TiSn3Sb5 in Pm, no. 6 / r2SCAN+rVV10 / D_calc 6.90 g cm⁻³ / E_hull (compound itself excluded from the hull) 42 meV atom⁻¹ / cohesive energy (E_coh) 3.37 eV per atom / DOS at E_F 0.35 per eV per atom
HfMnZn2 in P6_3mc, no. 186, compare: mixture / DFT (LDA) / V_LDA 14.21 Å3/atom / E_f (LDA) -0.073 eV per atom / largest atomic magnetic moment in the local density approximation 2.94 Bohr magnetons
YZrNi2Si2 in Pmn2_1, no. 31 / the RPA on formation and cohesion (on r2SCAN's orbitals) (remark: from hcp Zr) / compound formation energy from RPA total energies -0.81 eV per atom
VOF in P2_1/c, no. 14 / r2SCAN+U / D_calc 4.31 g cm⁻³ / E_hull (compound itself excluded from the hull) 17 meV atom⁻¹ [measured: VOF (rutile, P42/mnm): density = 4.46 g/cm³ (directly observed density)]
Hg3(BH4)2Te2 in I213 / HSE06 with spin-orbit coupling / calculated band gap E_g 3.10 eV
Ga2B3 in P-3, no. 147 / DFT (r2SCAN) / formation energy per atom 0.22 eV per atom
CaMn2F6 in Pbcn / r2SCAN+U / D_calc 3.74 g cm⁻³ / E_hull (compound itself excluded from the hull) 11 meV atom⁻¹
Zr9CoPd9Pb8Bi(10-11) slab in P31m, no. 157 / DFT (r2SCAN) / surface energy σ 1.48 J/m^2
BaZrNbSe5 in P-1, no. 2 / DFT (r2SCAN) / D_calc 5.14 g cm⁻³ / E_hull (compound itself excluded from the hull) 26 meV atom⁻¹ / cohesive energy (E_coh) 4.92 eV per atom / DOS at E_F 0.10 per eV per atom
C14 HfFe2 in P63/mmc, (11-22) surface / DFT (r2SCAN) / electron work function 3.97 eV
CrRuSbO7 in C2, no. 5 / r2SCAN+U+rVV10 (remark: the magnetic order is undecided) / total magnetic moment per atom 0.21 μB/atom
NdTb2O5 in R-3m, no. 166 / DFT (r2SCAN) / formation energy per atom -3.41 eV per atom
Cu2CrO5 in C2/c, no. 15 / r2SCAN+U / bulk modulus K 100 GPa
Gd3In5O12 in Ia-3d, no. 230 / DFT (r2SCAN) / bulk modulus K 141 GPa
ZnBeTe2 in P4/nmm, no. 129 / r2SCAN+rVV10 / V/N 24.4 Å3/atom
Ca3N2 in Pnma, no. 62 / a fit to the RPA's screening (on r2SCAN's bands) / screening parameter 1.33 Å⁻¹
MnFe2O4(130) slab in Cmcm, no. 63 / r2SCAN+U / surface energy σ 1.05 J/m^2
KNiCoTe2 in I-4m2, no. 119 / r2SCAN+rVV10 / bulk modulus K 36 GPa
Sr7LaHf2V6O24 in R-3m / DFT (PBEsol) / highest magnetic moment on any atom 0.62 Bohr magnetons / net magnetization 0.00 T / magnitude of the spin polarisation P at the Fermi energy 0.00 % / FM stabilisation energy against the most favourable competing order -14 meV per magnetic atom
MnGe(11-24) slab in P6_3/mmc, no. 194 / DFT (r2SCAN) / surface energy σ 1.31 J/m^2
AgOF(110) slab in P-1, no. 2 / DFT (r2SCAN) / surface energy σ 0.27 J/m^2
PtO2 in P-31m, no. 162 / DFT (r2SCAN) / formation energy per atom -0.52 eV per atom [measured: PtO2 (phase not stated): formation enthalpy = -133.3 kJ/mol]
CaSnN2 in R-3m, no. 166 / the relaxation of a second structure type (r2SCAN) / DFT band gap change on transformation to the chalcopyrite structure -0.45 eV / volume change on transformation to the chalcopyrite structure 20.8 %
Mg5Zn2NiTe8 in Imm2, no. 44 / DFT (r2SCAN) / D_calc 4.39 g cm⁻³ / E_hull (compound itself excluded from the hull) 67 meV atom⁻¹ / cohesive energy (E_coh) 2.91 eV per atom